Calculated properties

According to r2SCAN, CaPd4P2 [#65] has a Re εr at 633 nm wavelength of -4.1 and an ε″(633 nm) of 15.